DFT results

[DFT-PBEsol] Co₄MoTa [F4̄3m, no. 216]: energy of formation = -0.13 eV/atom